According to DFT (PBEsol), Co solute substituting for Cu at the edge dislocation with Burgers vector 1/2⟨110⟩ in cubic Cu (copper) [Fm$\bar{3}$m] (b = 1/2⟨110⟩, line direction ⟨112⟩, slip plane (111), defect spacing of 8.7 Å along the line) has a distance from Co to its nearest atom (at the core) of 2.43 Å, a Löwdin charge of Co (at the core) of -0.04 e, a Hirshfeld moment of Co (at the core) of 1.01 μB, a distance of its best site from the core's centre of 5.6 Å and an excess Voronoi volume of its best site in the clean core of -2.6 %.